{"compound": "FePt2", "space_group": "I4/mmm", "system": "(110) surface, 9.6 Å film", "method": "PBEsol+DMFT", "theoretical band gap [eV]": 0.00}